optB86b-vdW gives AuSr6N (space group C2/m) a density of states within about 0.2 eV of the Fermi level of 0.748 states/eV per atom.
DFT (PBEsol) predicts that ZnSn2O3 (space group P2_1/m) has a mean electronic relative permittivity of 6.924 and a long-wavelength refractive index (mean over directions) of 2.631.
LAK gives ordered Ga0.5Al0.5BN2 (space group Cm) an electron effective mass of 0.72 electron masses.
DFT (PBEsol) predicts that Ra2LaSbO6 (space group R-3) (+1.5% uniaxial strain along [11-20]) has an energy relative to the unstrained cell of 1.564 meV/atom and a uniaxial stress, positive in tension of 2.043 GPa.